DFT results

C2 Ti1 V2 in Immm, along: 0 0 1 | r2SCAN | peak tensile stress σ_max of the ideal crystal: 49.0 GPa | tensile strain at maximum stress: 32 %
Au1 Ga1 Sr1 in Imm2, along: 0 1 1 | r2SCAN+rVV10 | peak tensile stress σ_max of the ideal crystal: 5.4 GPa | tensile strain at maximum stress: 36 %